{"formula": "O4PaSr2", "sg": "Pbam, No. 55", "xc": "PBEsol+U", "ε_inf": 4.09, "lowest Γ-point optical vibrational wavenumber [cm^-1]": 64, "max. Gamma-point phonon frequency (incl. LO/TO splitting) [cm^-1]": 567}
{"formula": "La4N4Zr", "sg": "R-3m, No. 166", "xc": "r²SCAN", "calculated band gap [eV]": 0.00}
{"formula": "AgAl4Cu15(100)", "sg": "P4/mmm, No. 123", "xc": "r²SCAN", "surface energy σ [J m-2]": 1.67}
{"formula": "Ni2As", "sg": "Cmc21", "case": "(130) surface, no spin", "xc": "r²SCAN", "surface energy σ [J m-2]": 1.28}
{"formula": "K2SnSrTe4", "sg": "I-42m, No. 121", "xc": "r²SCAN+rVV10", "density [g/cc]": 4.60, "formation energy with respect to competing phases [meV/atom]": 25, "cohesive energy E_c [eV per atom]": 3.25}
{"formula": "Ba7Nb4O21Ti2", "sg": "R-3m, No. 166", "xc": "r²SCAN", "cell volume per atom [Å^3/atom]": 14.0}
{"formula": "As7Ge4InRb2", "sg": "Cm, No. 8", "xc": "HSE06", "calculated lowest direct bandgap [eV]": 0.12}
{"formula": "Ag2CdGeS4", "sg": "Pmn21", "case": "(010) surface", "xc": "DD-RSH-CAM, as a correction to r²SCAN+rVV10", "DD-RSH-CAM ionization potential [eV]": 6.43, "DD-RSH-CAM electron affinity [eV]": 4.05}
{"formula": "Bi8La10O27(001)", "sg": "P1, No. 1", "xc": "r²SCAN", "surface energy σ [J m-2]": 0.31}
{"formula": "Ca7GeO48Ru16", "sg": "P31m, No. 157", "xc": "r²SCAN", "net spin moment [μB per atom]": 0.00}
{"formula": "N3TaZn2", "sg": "Cmc21, No. 36", "xc": "an optimally tuned hybrid (PBE-based)", "short-range HFX fraction α_SR (tuned) [%]": 19.4, "spread Ω of the Wannier function used in the optimal tuning [Å²]": 2.78}
{"formula": "InAsTe", "sg": "Pnma", "xc": "r²SCAN+rVV10", "density [g/cc]": 5.81, "formation energy with respect to competing phases [meV/atom]": 69, "cohesive energy E_c [eV per atom]": 2.98, "expt.": "InAsTe (cubic): density 6.1 g/cm³ (calculated from lattice parameter, X-ray diffraction)"}